Computed values

- IrV3O6 in R3m, +3% biaxial strain in the (0001) plane: PBE V/N 20.9 Å3/atom